Simulation summary

Q: What does HSE06 give for a Li(Mg) center in MgO (charge +1, spin 1, about Cs symmetry, nucleus: O with 5 Mg at 2.07 to 2.11 Å and 1 Li at 2.09 Å, 2.97 Å from the atom with the most spin) (remark: HSE06, which gave the structure, may spread the hole too far)?
A: The net p spin on the atom (in its PAW sphere) is 0.083 electrons.

Task: estimate the r²SCAN result for Mg on Si's site next to Si on N's site in beta-Si3N4 (P63/m) (on the N site with 3 Si neighbours at a mean 1.73 Å, net spin 1 μB at charge 0 and 0 μB at charge -1, in a metastable form at charge -1) (remark: this method missed its lab check).
Answer: transition level above valence band (0/-1) 3.37 eV and transition level below conduction band (0/-1) 1.62 eV

Q: What does HSE06 give for a H(i)-H(i) pair in theta-Al2O3 (charge -1, spin 1/2, about C1 symmetry, nucleus: O with 1 H at 1.50 Å and 3 Al at 1.84 to 1.92 Å, 1.5 Å from the atom with the most spin) (remark: this charge is never the stable one)?
A: The net p spin on the atom (in its PAW sphere) is 0.179 electrons.

Q: What does r2SCAN+rVV10 give for rock-salt MgO with 4 Be for Mg in 16 formula units (one quasi-random cell, (001) film clamped to the lattice of NbN, space group P1) (remark: not checked against measurements; the rock-salt cell is far from its ideal form)?
A: The mean in-plane stress (positive if tensile) is 0.3 GPa.

Task: estimate the r2SCAN+rVV10 result for a short-circuited capacitor of monoclinic P21/c HfO2 (001) between Ta-terminated TaN(111) electrodes (8 cation planes thick, clamped to the polar phase's lattice, twofold axis a along the polar phase's long axis, rock-salt TaN strained to fit the film, abrupt single-domain model, planes counted from an interface, mean of both sides) (remark: not checked against measurements).
Answer: density of states at the Fermi level in cation plane 1 0.16 per eV per cation, density of states at the Fermi level in cation plane 2 0.00685 per eV per cation, density of states at the Fermi level in cation plane 3 0.00064 per eV per cation and density of states at the Fermi level in cation plane 4 6.25e-05 per eV per cation

Q: What does rev-vdW-DF2 give for the sublimation K4(OSiMe3)4(s) → K4(OSiMe3)4(g) (molecular solid, F-43c, 2 f.u. per primitive cell) (remark: this method missed its lab check on differences between like compounds; this functional's sublimation energies depend on the pseudopotentials)?
A: The static sublimation energy (no vibrations) is 194.4 kJ/mol, the sublimation enthalpy at 298 K is 187.3 kJ/mol, the energy to separate the crystal into unrelaxed molecules is 217.9 kJ/mol and the energy change of a free molecule on relaxing from its shape in the crystal is -23.5 kJ/mol.

Q: What does r2SCAN+rVV10 give for a top Ga atom (originally bonded to 3 F and 2 O) carrying 3 NH2 (the surface has 3 F fewer) on β-Ga2O3(010) slab with a fluorinated surface holding 11.6 F per nm² (1.37 nm² supercell) (remark: a state may be metastable; the surface is metastable, as it has a lower form)?
A: The Bader charge of the Ga atom is 1.87 e, the total Bader charge of the ligands is -1.44 e, the outward displacement of the Ga atom is 0.11 Å, the length of the Ga atom's shortest bond to the surface is 1.88 Å and the number of the Ga atom's remaining bonds to the surface is 2.

Task: estimate the rev-vdW-DF2 result for the band of the rock of CH3 bonded to two Zn (mixed with the motion of the slab's own bonds; the lower in wavenumber of 2 such; one mode per cell) at the reacting site after the step AlMe2* → AlMe* + Me* (earlier: AlMe3 monomer dissociates at its bond to Me) on bare surface of amorphous InGaZnO4 (1.2 nm² surface cell) (remark: not checked against measurements; one small patch, and a learned potential made the glass; the product may have lower forms).
Answer: infrared intensity (per cell, field normal to the surface) 1.6 km/mol